1. [TiO(C₃H₂O₄)(OH)₂]²⁻ dissolved in water, distorted square pyramidal, singlet, ligand bound by 2 carboxyl O; ligand, in any protonation state: malonate: ωB97M-V/SMD//B3LYP-D4 with no outer waters intrinsic atomic orbital charge on Ti 1.38 e, intrinsic atomic orbital charge on the malonate ligand -1.48 e, mean intrinsic atomic orbital charge per hydroxide ligand -0.54 e, intrinsic atomic orbital charge on the oxo ligand -0.82 e, intrinsic atomic orbital charge on the most positive H 0.381 e
2. aqueous [Ti(H2NSO3)(OH)3(H2O)2], distorted octahedral, singlet, ligand bound by 1 amide N; ligand, in any protonation state: sulfamate: ωB97M-V/SMD//B3LYP-D4 with no outer waters intrinsic atomic orbital charge on Ti 1.49 e, intrinsic atomic orbital charge on the H2NSO3 ligand -0.74 e, mean intrinsic atomic orbital charge per hydroxide ligand -0.34 e, mean intrinsic atomic orbital charge per water ligand 0.14 e, intrinsic atomic orbital charge on the most positive H 0.441 e